Simulation summary

## V2Se3 (R-3)
r2SCAN meta-GGA results
remark: doubtful: it includes the strain energy of another functional's geometry
formation energy: -0.86 eV per atom

## Cu4InSn2Sb (Pmm2)
HSE06 hybrid DFT results
formation energy: 0.03 eV per atom

## Sc2CoPb (P4/mmm)
HSE06 hybrid DFT results
remark: doubtful: it includes the strain energy of another functional's geometry
formation energy: -0.40 eV per atom

## ZrV2CrC4 (R3m)
r2SCAN meta-GGA results
formation energy: -0.45 eV per atom